Simulation summary

Within r2SCAN, the (116) surface of GdNiGa3Ge [I4/mmm] (remark: on (116), next to Ga and Gd) is found to have a barrier to splitting gaseous N2 in r2SCAN of 1.03 eV and an energy of N2's fragments side by side in r2SCAN of -0.67 eV.
The (001) surface plane of Al₃Mn₂Si₂ [Cm] was studied in r2SCAN (remark: on the first side of (001), next to Al), where its barrier to splitting gaseous N2 in r2SCAN equals 0.44 eV.
Within r2SCAN, the (103) surface of ScCu2Si2 [I4/mmm] (remark: on (103), next to Sc and Si) is found to have a barrier to splitting gaseous N2 in r2SCAN of 0.92 eV, a barrier to splitting adsorbed N2 in r2SCAN of 1.29 eV and a transition-state energy for splitting N2 in r2SCAN of 0.918 eV.
Within r2SCAN, the (11-20) surface of FeCo6Ga5 [P-3m1] (remark: on (11−20), next to Co, Fe and Ga) is found to have a barrier to splitting gaseous N2 in r2SCAN of 2.01 eV, a barrier to splitting adsorbed N2 in r2SCAN of 2.62 eV and a transition-state energy for splitting N2 in r2SCAN of 2.006 eV.
Within r2SCAN, the (312̄) surface plane of Mo₇Nb₃ [C2/m] (remark: on (31−2), with the saddle 1.42 eV below the gas) is found to have a barrier to splitting gaseous N2 in r2SCAN of 0.00 eV.
Within r2SCAN, the (130) surface plane of CuHf₃O [Cmcm] (remark: on (130), with the saddle 1.92 eV below the gas) is found to have a barrier to splitting gaseous N2 in r2SCAN of 0.00 eV.
Within the study of a molecule's splitting in DFT (r2SCAN, on a path from the gas that only a learned potential relaxed), the (310) surface plane of Pb₃La₄ [I4̄3d] (remark: on the LaPb2 side of (310)) is found to have a barrier to splitting gaseous N2 in r2SCAN of 0.00 eV.
Within r2SCAN, the (010) surface plane of Al₇Pt₄Ca₃ [Immm] (remark: on the Ca3Al side of (010), with the saddle 0.06 eV below the gas) is found to have a barrier to splitting gaseous N2 in r2SCAN of 0.00 eV.
The (001) surface plane of Al₄Fe₉La₆As [I4/mcm] was studied in r2SCAN (remark: on the La side of (001)), where its barrier to splitting gaseous N2 in r2SCAN equals 0.00 eV.
The (001) surface of Er2Ni2Al [Immm] was studied in r2SCAN (remark: on (001), next to Al, Er and Ni), where its barrier to splitting gaseous N2 in r2SCAN equals 0.14 eV and its energy of N2's fragments side by side in r2SCAN equals -2.71 eV.
The (131) surface plane of RuNb₅ [Cmmm] was studied in r2SCAN (remark: on (131), with the saddle 2.19 eV below the gas), where its barrier to splitting gaseous N2 in r2SCAN equals 0.00 eV.
The (110) surface plane of Al₂MnCr₃ [P4mm] was studied in r2SCAN (remark: on (110), next to Al, Cr and Mn), where its barrier to splitting gaseous N2 in r2SCAN equals 0.79 eV, its barrier to splitting adsorbed N2 in r2SCAN equals 1.21 eV, its transition-state energy for splitting N2 in r2SCAN equals 0.792 eV and its energy of N2's fragments side by side in r2SCAN equals -2.00 eV.
Within r2SCAN, the (101̄0) surface plane of SnHf₃N₂ [P6₃/mmc] (remark: on (10−10), next to Hf and Sn) is found to have a barrier to splitting gaseous N2 in r2SCAN of 0.37 eV, a barrier to splitting adsorbed N2 in r2SCAN of 1.52 eV and a transition-state energy for splitting N2 in r2SCAN of 0.37 eV.
Within r2SCAN, the (110) surface of Co2TaGa [Fm-3m] (remark: on (110), with the saddle 0.39 eV below the gas) is found to have a barrier to splitting gaseous N2 in r2SCAN of 0.00 eV.
The (211) surface plane of PdTi₆Ge [Pm3̄] was studied in r2SCAN (remark: on (211)), where its barrier to splitting gaseous N2 in r2SCAN equals 0.00 eV.
The (100) surface plane of Al₈Cu₄Hf [I4/mmm] was studied in r2SCAN (remark: on the HfAl4 side of (100), nearest to Al and Hf), where its barrier to splitting gaseous N2 in r2SCAN equals 0.57 eV.